According to r2SCAN+rVV10, the 197Au Mössbauer parameters of Ag4AuTe5 [I4/m] has a quadrupole splitting (Au) of 0.63 mm/s, a field gradient Vzz (Au) of 5.97 ×10²¹ V/m² and a field gradient's asymmetry (Au) of 0.00.
At the r2SCAN level, the 193Ir Mössbauer parameters of SrIrB [Cmce] shows a quadrupole splitting (Ir) of -8.73 mm/s, a field gradient Vzz (Ir) of -56.2 ×10²¹ V/m² and a field gradient's asymmetry (Ir) of 0.21.
At the r2SCAN+rVV10 level, the 197Au Mössbauer parameters of AuSe6Br2 [P-1] shows a quadrupole splitting (Au) of 1.82 mm/s, a field gradient Vzz (Au) of 15.7 ×10²¹ V/m² and a field gradient's asymmetry (Au) of 0.76.
At the r2SCAN level, the 197Au Mössbauer spectrum of AuIn4 [Ccce] shows a quadrupole splitting (Au) of -0.10 mm/s, a field gradient Vzz (Au) of -0.91 ×10²¹ V/m² and a field gradient's asymmetry (Au) of 0.36.
According to r2SCAN, the 193Ir Mössbauer parameters of Ni12IrPt3 [P4/mmm] has a quadrupole splitting (Ir) of -0.16 mm/s, a field gradient Vzz (Ir) of -1.06 ×10²¹ V/m² and a field gradient's asymmetry (Ir) of 0.00.
At the r2SCAN+rVV10 level, the 197Au Mössbauer parameters of AuRhTe2 [R-3m] shows a quadrupole splitting (Au) of -4.51 mm/s, a field gradient Vzz (Au) of -42.5 ×10²¹ V/m² and a field gradient's asymmetry (Au) of 0.00.
At the r2SCAN level, the 197Au Mössbauer parameters of Y4AuGe8 [Pmm2] shows a quadrupole splitting (Au) of -0.45 mm/s, a field gradient Vzz (Au) of -3.91 ×10²¹ V/m² and a field gradient's asymmetry (Au) of 0.68.
According to r2SCAN, the 197Au Mössbauer parameters of CaMgAuGa [C2/m] has a quadrupole splitting (Au) of 1.45 mm/s, a field gradient Vzz (Au) of 12.0 ×10²¹ V/m² and a field gradient's asymmetry (Au) of 0.95.
At the r2SCAN level, the 197Au Mössbauer spectrum of PdAuZnAl [P4mm] shows a quadrupole splitting (Au) of -0.55 mm/s, a field gradient Vzz (Au) of -5.19 ×10²¹ V/m² and a field gradient's asymmetry (Au) of 0.00.
At the r2SCAN level, the 193Ir Mössbauer parameters of ScNiIr [Imma] shows a quadrupole splitting (Ir) of -4.12 mm/s, a field gradient Vzz (Ir) of -26.4 ×10²¹ V/m² and a field gradient's asymmetry (Ir) of 0.26.
According to r2SCAN, the 197Au Mössbauer spectrum of TiRhAu [Cmcm] has a quadrupole splitting (Au) of 1.45 mm/s, a field gradient Vzz (Au) of 12.3 ×10²¹ V/m² and a field gradient's asymmetry (Au) of 0.83.
At the r2SCAN level, the 193Ir Mössbauer spectrum of Sr2RhIrIn4 [Amm2] shows a quadrupole splitting (Ir) of 2.43 mm/s, a field gradient Vzz (Ir) of 15.6 ×10²¹ V/m² and a field gradient's asymmetry (Ir) of 0.23.
At the r2SCAN level, the 193Ir Mössbauer parameters of Sc4Ir2Al [R-3m] shows a quadrupole splitting (Ir) of 0.96 mm/s, a field gradient Vzz (Ir) of 6.25 ×10²¹ V/m² and a field gradient's asymmetry (Ir) of 0.00.
According to r2SCAN+rVV10, the 197Au Mössbauer parameters of K2AuBr7 [I4/mmm] has a quadrupole splitting (Au) of 0.58 mm/s, a field gradient Vzz (Au) of 5.47 ×10²¹ V/m² and a field gradient's asymmetry (Au) of 0.00.
At the r2SCAN+rVV10 level, the 197Au Mössbauer parameters of Rb2CuAuBr2Cl4 [I4/mmm] shows a quadrupole splitting (Au) of -0.09 mm/s, a field gradient Vzz (Au) of -0.82 ×10²¹ V/m² and a field gradient's asymmetry (Au) of 0.00.
According to r2SCAN, the 197Au Mössbauer parameters of Sc3AuGa2 [P4/mmm] has a quadrupole splitting (Au) of -0.12 mm/s, a field gradient Vzz (Au) of -1.14 ×10²¹ V/m² and a field gradient's asymmetry (Au) of 0.00.
According to r2SCAN, the 197Au Mössbauer spectrum of Pt2AuB [R-3m] has a quadrupole splitting (Au) of -1.96 mm/s, a field gradient Vzz (Au) of -18.4 ×10²¹ V/m² and a field gradient's asymmetry (Au) of 0.00.
According to r2SCAN, the 193Ir Mössbauer spectrum of Ti2Mn2CoIrSi2 [P-4m2] has a quadrupole splitting (Ir) of 0.28 mm/s, a field gradient Vzz (Ir) of 1.81 ×10²¹ V/m² and a field gradient's asymmetry (Ir) of 0.00.
According to r2SCAN, the 197Au Mössbauer spectrum of Cm2AuP2O [C2/m] has a quadrupole splitting (Au) of 6.05 mm/s, a field gradient Vzz (Au) of 56.3 ×10²¹ V/m² and a field gradient's asymmetry (Au) of 0.29.
At the r2SCAN level, the 193Ir Mössbauer parameters of Sc3NiIr2 [P4/mmm] shows a quadrupole splitting (Ir) of 1.31 mm/s, a field gradient Vzz (Ir) of 8.49 ×10²¹ V/m² and a field gradient's asymmetry (Ir) of 0.00.
At the r2SCAN level, the 193Ir Mössbauer parameters of Ba6IrAg3 [P21/c] shows a quadrupole splitting (Ir) of -0.36 mm/s, a field gradient Vzz (Ir) of -2.17 ×10²¹ V/m² and a field gradient's asymmetry (Ir) of 0.64.
At the r2SCAN level, the 193Ir Mössbauer parameters of Rh2Ir [I4/mmm] shows a quadrupole splitting (Ir) of 0.20 mm/s, a field gradient Vzz (Ir) of 1.31 ×10²¹ V/m² and a field gradient's asymmetry (Ir) of 0.00.
According to r2SCAN, the 197Au Mössbauer parameters of YAuGa [Imm2] has a quadrupole splitting (Au) of 3.93 mm/s, a field gradient Vzz (Au) of 37.0 ×10²¹ V/m² and a field gradient's asymmetry (Au) of 0.09.
At the r2SCAN level, the 197Au Mössbauer parameters of Sr2AuAl3 [Fmmm] shows a quadrupole splitting (Au) of 4.88 mm/s, a field gradient Vzz (Au) of 46.0 ×10²¹ V/m² and a field gradient's asymmetry (Au) of 0.04.